According to HSE06 on r2SCAN+rVV10 geometries, a single WS2 sheet on a polar monolayer Ga2S3 substrate of the α-In2Se3 structure type (30°-twisted 2×2-on-√3×√3 heterostructure, misfit strain in the polar layer, its octahedral side in contact, its dipole directed away from WS2) (remark: not checked against measurements) has a calculated VBM–CBM gap of 1.13 eV. At the HSE06 on r2SCAN+rVV10 geometries level, polar o-phase (Pca21) Hf0.25Zr0.75O2 containing uncompensated O vacancies at a site concentration of 1.56% (zero stress, single Zr24Hf8O63 SQS cell, homogeneous polarization switching with polar and spacer layers interchanged) shows a calculated VBM–CBM gap (at the transition state) of 2.27 eV. According to HSE06 on r2SCAN+rVV10 geometries, Pca2₁ Hf0.5Zr0.5O2 with 6.25% Y on cation sites, compensated by vacancies on 1.56% of O sites (Hf15Zr15Y2O63 SQS supercell, one configuration, matched to the polar phase's (111) plane at -2% biaxial strain, own lowest-energy orientation) (remark: not checked against measurements) has a calculated VBM–CBM gap (counting any defect levels) of 4.88 eV. At the HSE06 on r2SCAN+rVV10 geometries level, B1-structure Al0.83Sc0.17N with O at an anion-site fraction of 6.25% and charge-compensating cation vacancies at a cation-site fraction of 2.08% (cell and ions relaxed to zero stress, single Al39Sc8N45O3 SQS cell) (remark: this method missed its lab check) shows a calculated VBM–CBM gap (counting any defect levels) of 3.51 eV.